When a freestanding sheet of chromium tribromide (CrBr3) is calculated with PW91, the largest spin moment on one atom is 2.777 μB.
We ran PBE+SOC on rock-salt niobium monocarbide and found that its density of states within about 0.2 eV of the Fermi level is 0.368 states/eV per atom and its mean Fermi velocity is 7.985 10⁵ m/s.
We ran GFN1-xTB (tight binding) on 3R-niobium disulfide [R3m, no. 160] (remark: doubtful: it relaxed to a cell whose proportions differ from the given one's by over 8%) and found that its volume is 15.9 Å³/atom.
We ran PBE on Ni5Pt [Cmmm, no. 65] and found that its volume is 11.8 Å³/atom.